Computed values

1. Ca<sub>2</sub>Mg<sub>3</sub>Ag(10-10) slab (P6<sub>3</sub>/mmc, no. 194), 15.8 Å thick film: DFT-PBEsol electronic density of states near the Fermi level (within about 0.2 eV) 0.735 states/eV per atom
2. CoNi2Zn (R-3m), (10-10) surface, 5.1 Å film: DFT (r2SCAN) electronic density of states near the Fermi level (within about 0.2 eV) 0.904 states/eV per atom, spin polarization P close to the Fermi level -61.51 %, highest spin moment of any atom 2.118 μ_B